Calculated properties

Formula & System & Functional & min. Ti-O bond distance [Å] & Largest bond length d(Ti–O) [Å] & Bonded Ti–H distance [Å] \\
\hline
clean (101)-oriented anatase-type TiO₂ surface & surface Ti atom (bonded to 5 O and H; 0.8 Å below the adsorbate-free surface's top heavy atom) beside intact adsorbed SiH3(NiPr2), surface concentration Γ = 0.86 nm⁻² & r²SCAN+rVV10 & 1.81 & 2.04 & 2.12 \\